Task: estimate the BEEF-vdW result for an Au_Pd center (site 2 of 3) in Pd3RhHf4 (Pm) (1 in 12) (remark: doubtful: it includes the strain energy of another functional's geometry).
Answer: substitution energy E_sub 0.49 eV

Task: estimate the PBEsol result for a Pb_Al center (site 1 of 2) in montebrasite (LiHAlPO5) (1 in 4).
Answer: substitution energy E_sub 7.33 eV